When La3Ni2S6 (I4/mmm) (ε_biax = -1.2% in the (001) plane) is calculated with HSE06 hybrid DFT, the elastic strain energy is 3.910 meV/atom and the average in-plane stress (σxx + σyy)/2 (tensile > 0) is -2.413 GPa.
When Ta3W3Mo2 (Immm) (uniaxially strained by -2.4% along [001]) is calculated with PET-OMat-S (machine-learned potential), the elastic strain energy is 7.102 meV/atom and the σ (uniaxial, tension positive) is -5.683 GPa.
We ran r2SCAN+D3(BJ) on LiO2Br (P42/ncm) (ε_biax = -1.2% in the (001) plane) and found that its elastic strain energy is 0.779 meV/atom and its average in-plane stress (σxx + σyy)/2 (tensile > 0) is -0.640 GPa.
We ran DFT (PBEsol) on In4Al3Sb7 (R3m) (ε_biax = +3% in the (0001) plane) and found that its elastic strain energy is 16.68 meV/atom and its average in-plane stress (σxx + σyy)/2 (tensile > 0) is 2.640 GPa.